First-principles data

1. ordered Rb$_{0.5}$K$_{0.5}$AlF$_4$ (Cmmm, orthorhombic): DFT (PBEsol) mean Rb–neighbor distance (8 nearest neighbors) 2.876 Å